DFT results

Calculations on BCl3 on the clean TiO2-terminated tetragonal SrTiO3(001) surface (molecular adsorption, coverage 0.83 nm⁻²) with r2SCAN+rVV10 (remark: the real surface's reconstruction is left out) yield a net Bader charge on the adsorbate of 0.08 e and a vacuum level shift on adsorption of 0.76 eV.